Calculated properties

[DFT-LDA] AlGaP2 in #115, -0.75% uniaxial strain parallel to [110]: energy relative to the unstrained cell = 0.323 meV/atom, uniaxial stress, positive in tension = -0.687 GPa
[DFT (PBEsol)] WMoC in #119, -1.6% uniaxial strain parallel to [110]: mean transverse strain = 0.467 %